Calculated properties

a-SiO$_2$ at 4.1 OH nm⁻² with surface-bound O-Co(C$_5$H$_5$)* from the CoCp2 + O-H* ligand-exchange step with cyclopentadiene elimination, reaction Co(C5H5)* + H2 → CoH* + CpH, surface cell area 1.45 nm² by r2SCAN+rVV10 (remark: one patch of a glass that a learned potential made; the precursor's own reaction is doubtful; the slab has a lower form) → H–C separation at the saddle point for the bond that forms 1.48 Å, Co–H separation at the saddle point for the bond that forms 1.46 Å, interatomic H–H distance at the TS for a bond that breaks 1.92 Å, smallest of the 5 scissile cobalt–carbon bond distances at the transition state 2.03 Å, longest cobalt–carbon distance in the transition state among the 5 such bonds broken in the reaction 2.14 Å, minimum possible magnitude of the transition state's imaginary frequency 658 cm⁻¹